Compound  Space group  System  Method  Remark  Surface energy [J/m²]
Ca4ScGaAl2O10  P21/c  (114) surface  r2SCAN meta-GGA  -  1.45
Rb8AuMo8Sb7O48  No. 5  (111) slab  r2SCAN meta-GGA  may be polar  0.76
Ag2Nb3Se6  No. 60  (001) slab  r2SCAN meta-GGA  -  0.50
WGaB  No. 63  (010) slab  r2SCAN meta-GGA  -  1.44
NaGaSe2  No. 33  (110) slab  r2SCAN+rVV10  perhaps lowered by a distortion  0.43
Gd3GaO6  No. 36  (221) slab  r2SCAN meta-GGA  may be polar  1.19
Hf2In  No. 194  (11-20) slab  r2SCAN meta-GGA  -  1.61
Os2Ga5Si  No. 7  (11-1) slab  r2SCAN meta-GGA  -  1.11
LaIr2InN  No. 63  (041) slab  r2SCAN meta-GGA  -  1.09
Li2Cu2HgZnSnSiS8  No. 3  (120) slab  r2SCAN meta-GGA  -  0.51
Sc5O2N3  C2/m  (10-3) surface  r2SCAN meta-GGA  -  1.42
NaNbS6  No. 9  (110) slab  r2SCAN+rVV10  -  0.25
HgScAlSiO6  No. 5  (110) slab  r2SCAN meta-GGA  -  1.00
LiTl11Pa4F32  No. 1  (101) slab  r2SCAN meta-GGA  -  0.14
Sr4Zn4Ge19  No. 217  (310) slab  r2SCAN meta-GGA  -  0.83
Ba2HfTaO6  No. 164  (10-12) slab  r2SCAN meta-GGA  -  1.27
lithium gallium selenide (LiGaSe2)  No. 156  (11-21) slab  r2SCAN+rVV10  -  0.32
Li2TeS3  No. 14  (100) slab  r2SCAN meta-GGA  -  0.16
Pd2ZnAl  No. 225  (111) slab  r2SCAN meta-GGA  -  1.59
Cd2OSe  I-42d  (110) surface  r2SCAN meta-GGA  -  0.54
Sc2W5B7  No. 63  (010) slab  r2SCAN meta-GGA  -  3.30
Na3CuTa3NbO12  No. 146  (10-14) slab  r2SCAN meta-GGA  may be polar  1.02
C14 Laves phase KAu2  P63/mmc  (10-12) surface  r2SCAN meta-GGA  -  0.40
Li2Ca6Mg3ZrS12  No. 12  (10-2) slab  r2SCAN meta-GGA  -  0.47